Simulation summary

| formula | space group | theory | remark | bulk modulus [GPa] |
|---|---|---|---|---|
| YPt2Li | I4/mmm | DFT (PBEsol) | - | 114 |
| MgCd4S5 | R3m | PBE0 | - | 60 |
| TaPdRhAl | I4/mmm | PET-OMAD-S (machine-learned potential) | - | 202 |
| Pt3CuAl2 | P3m1 | r2SCAN meta-GGA | - | 177 |
| RbKAuAs | P2_1/m | optB88-vdW | - | 22 |
| AgCuAl6 | Fm-3m | PET-OMAD-S (machine-learned potential) | - | 96 |
| Al3PN2 | P3m1 | PET-OMAD-S (machine-learned potential) | - | 136 |
| Cd6S3Se2Te | P31m | PET-OMat-S (machine-learned potential) | - | 46 |
| Cs2SeCl4Br2 | I4/mmm | DFT (PBEsol) | - | 11 |
| BaLa2Se3 | P-3m1 | PET-OMat-S (machine-learned potential) | - | 53 |
| SrCa4S5 | C2/m | MACE-MPA-0 (machine-learned potential) | - | 55 |
| Cs2CaCl2I2 | I4/mmm | MACE-MPA-0 (machine-learned potential) | - | 14 |
| WMoCSi | Pmm2 | DFT (PBEsol) | - | 265 |
| AlGaTe3 | Cc | DFT (PBEsol) | - | 27 |
| In3GaAlP5 | Imm2 | PET-OMAD-S (machine-learned potential) | - | 71 |
| MgAl2Se4 | I-4 | SOGGA | - | 36 |
| MgSc3Mn2 | P4/mmm | DFT (PBEsol) | - | 70 |
| Hf2TiVN | P4/mmm | SevenNet-0 (machine-learned potential) | - | 149 |
| LaAu2Ga2 | I4/mmm | HSE06 hybrid DFT | - | 94 |
| CaNi4S6O2 | R-3m | DFT (PBEsol) | - | 54 |
| ZrAuCu4 | P6/mmm | SevenNet-l3i5 (machine-learned potential) | - | 120 |
| Cs2HgSe | Fm-3m | SevenNet-0 (machine-learned potential) | - | 15 |
| Mn3W3Si2 | R32 | HSE06 hybrid DFT | - | 289 |
| Mg4CuGa | I422 | DFT-LDA | - | 63 |
| Hf2ZrC2 | R-3m | PET-OMAD-S (machine-learned potential) | - | 159 |
| Na2Be2PAs | P-6m2 | DFT (PBEsol) | - | 50 |
| AsFCl2 | Cm | rVV10 | - | 11 |
| CaFeOSe | P2_1 | PET-OMat-S+D3(BJ) (machine-learned potential) | doubtful | 67 |
| Al3P2As | Pmm2 | GFN1-xTB (tight binding) | - | 70 |
| RbNa2Sc3Te6 | Cm | HSE12 | - | 34 |
| Sr2TiGaN | P4/mmm | DFT (PBEsol) | - | 57 |
| TlPbBr3 | R3c | DFT (PBEsol) | - | 21 |